Calculated properties

- α-cristobalite SiO2(101) slab with 4.9 single Si–OH groups per square nanometer of surface, reaction O-SiH(NMe2)2* + NH2 → O-Si(NMe2)2* + NH3 (hydrogen abstraction by a radical; following O-H* + SiH(NMe2)3 → O-SiH(NMe2)2* + HNMe2; the grafted Si is bonded to one O of the surface), 1.63 nm² cell: RPBE//r²SCAN+rVV10 (remark: not checked against measurements; depends by tenths of an eV on whether the radical is hydrogen-bonded; depends on whether the radical takes a hydrogen bond) energy barrier relative to the adsorbed reactants -0.01 eV, relative energy of the TS (separated reactants = 0) -0.23 eV, reverse activation energy relative to the adsorbed products 0.81 eV, largest energy rise from any state to any later state along the reaction coordinate, including product desorption 0.23 eV
- 2×1-reconstructed Si(100) with both atoms of each dimer terminated by one H apiece, reaction Si-H* + Ge2H6 → Si-GeH2(GeH3)* + H2, 1.18 nm² cell: optB88-vdW//r²SCAN+rVV10 (remark: r2SCAN+rVV10 missed its lab check on barriers) activation energy from the adsorbed state 2.16 eV, ETS − E(separated reactants) 1.70 eV
- β-Si3N4(0001) with 6.0 NH2 and 6.0 NH per nm², reaction N-MoF5* + NH3 + NH3 → N-MoF4(NH2)* + NH3·HF (co-reactant's ligand exchange; following N-H* + MoF6 → N-MoF5* + HF; the grafted Mo is bonded to one N of the surface; one surface proton has also moved), 1.50 nm² cell: RPBE//r²SCAN+rVV10 (remark: r2SCAN+rVV10 missed its lab check on barriers; the relay never takes the proton) activation barrier relative to the adsorbed state 0.81 eV, saddle-point energy relative to the separated reactants 0.69 eV, reverse activation energy from an intermediate 0.31 eV
- stepped silicon (001)-(2×1) surface, nonrebonded SB edge structure, all other surface sites capped by H, reaction Br* + H* → HBr(g) (recombinative desorption) at two neighbouring atoms of a step's edge (Ge-Br and Ge-H), 4.73 nm² cell: r²SCAN+rVV10 (remark: this method missed its lab check on barriers; a spin crossing wasn't calculated; a state with two lone dangling bonds may have a lower, spin-polarized form; the saddle may be that of another motion) activation energy 2.42 eV, reverse activation energy from the adsorbed products 0.03 eV
- aminated monoclinic HfO2 (001), bearing 3.8 bridging NH2 per nm² and 3.8 bridging OH per nm², etch step *Hf + *OH + HI(g) → *Hf-I + H2O(g) (HI turning OH into H2O), 1.06 nm² cell: RPBE//r²SCAN+rVV10 (remark: not checked against measurements; the surface is metastable, as it has a lower form) activation barrier relative to the adsorbed state 0.11 eV, transition-state energy vs. reactants at infinite separation 0.30 eV